PBEsol predicts that tetragonal Al<sub>4</sub>Co<sub>3</sub> (space group I4/mmm) ((001) biaxial strain, ε = +1.5%) (remark: doubtful) has a MCA energy (positive for easy-axis anisotropy) of -0.070 meV per atom.
LDA predicts that orthorhombic InPt<sub>4</sub>Fe<sub>3</sub> (space group Pmmm) (remark: doubtful) has a MCA energy (positive for easy-axis anisotropy) of -0.468 meV per atom.
PBEsol gives tetragonal PdPtCo<sub>2</sub> (space group P4/mmm) (uniaxially strained by -0.5% along [001]) (remark: doubtful) a MCA energy (positive for easy-axis anisotropy) of 0.313 meV per atom and a volumetric magnetocrystalline anisotropy K<sub>mc</sub> (positive for easy axis, negative for easy plane) of 3.923 MJ/m³.
PBEsol gives CrIr5As (space group P4/mmm) (remark: doubtful) a MCA energy (positive for easy-axis anisotropy) of -0.289 meV per atom.
LDA predicts that orthorhombic Cu<sub>3</sub>Pt<sub>2</sub>Co (space group Pmmm) ((001) biaxial strain, ε = +1.5%) (remark: doubtful) has a MCA energy (positive for easy-axis anisotropy) of 0.100 meV per atom.
PBEsol predicts that orthorhombic InAu<sub>2</sub>Mn (space group Pmmm) (remark: doubtful) has a MCA energy (positive for easy-axis anisotropy) of -0.064 meV per atom.
LDA gives L12 Pt<sub>3</sub>Fe (space group Pm-3m) ((001) biaxial strain, ε = +0.8%) (remark: not the ground state; doubtful) a MCA energy (positive for easy-axis anisotropy) of -0.132 meV per atom and a volumetric magnetocrystalline anisotropy K<sub>mc</sub> (positive for easy axis, negative for easy plane) of -1.499 MJ/m³. Experimentally, Pt3Fe (chemically disordered, Fm-3m) has a magnetic anisotropy constant of 0.006 MJ/m³ (film, uniaxial Ku, disordered by ion irradiation).
PBEsol predicts that orthorhombic Pd<sub>5</sub>Mn (space group Cmmm) (remark: doubtful) has a MCA energy (positive for easy-axis anisotropy) of 0.074 meV per atom and a volumetric magnetocrystalline anisotropy K<sub>mc</sub> (positive for easy axis, negative for easy plane) of 0.824 MJ/m³.
PBEsol gives Mn3PbGe2 (space group P6/mmm) (remark: doubtful) a MCA energy (positive for easy-axis anisotropy) of -0.089 meV per atom.
LDA predicts that orthorhombic NiIrFeTa (space group Pmmm) (remark: doubtful) has a MCA energy (positive for easy-axis anisotropy) of 0.063 meV per atom and a volumetric magnetocrystalline anisotropy K<sub>mc</sub> (positive for easy axis, negative for easy plane) of 0.801 MJ/m³.
PBEsol gives CuFePb (space group P4/nmm) (on the lattice of CuFeSb) (remark: doubtful) a MCA energy (positive for easy-axis anisotropy) of 0.041 meV per atom and a volumetric magnetocrystalline anisotropy K<sub>mc</sub> (positive for easy axis, negative for easy plane) of 0.427 MJ/m³.
PBEsol gives tetragonal NiPt<sub>3</sub>MnFe (space group P4mm) (under 6 GPa pressure) (remark: not the ground state; doubtful) a MCA energy (positive for easy-axis anisotropy) of 0.150 meV per atom and a volumetric magnetocrystalline anisotropy K<sub>mc</sub> (positive for easy axis, negative for easy plane) of 1.865 MJ/m³.
PBEsol predicts that rhombohedral MnTeS<sub>2</sub> (space group R-3m) ((0001) biaxial strain, ε = -1%) (remark: doubtful) has a MCA energy (positive for easy-axis anisotropy) of -0.127 meV per atom.
PBEsol gives tetragonal AuFe<sub>2</sub>WN (space group P4/mmm) (remark: not the ground state; doubtful) a MCA energy (positive for easy-axis anisotropy) of 0.391 meV per atom and a volumetric magnetocrystalline anisotropy K<sub>mc</sub> (positive for easy axis, negative for easy plane) of 5.120 MJ/m³.
LDA gives 1T-VTe<sub>2</sub> (uniaxially strained by -0.5% along [0001]) (remark: doubtful) a MCA energy (positive for easy-axis anisotropy) of -0.122 meV per atom and a volumetric magnetocrystalline anisotropy K<sub>mc</sub> (positive for easy axis, negative for easy plane) of -0.791 MJ/m³.
PBEsol predicts that orthorhombic PdPtCoFe (space group Pmmm) (in the unit cell of FeCoPtNi) (remark: doubtful) has a MCA energy (positive for easy-axis anisotropy) of 0.708 meV per atom and a volumetric magnetocrystalline anisotropy K<sub>mc</sub> (positive for easy axis, negative for easy plane) of 9.523 MJ/m³.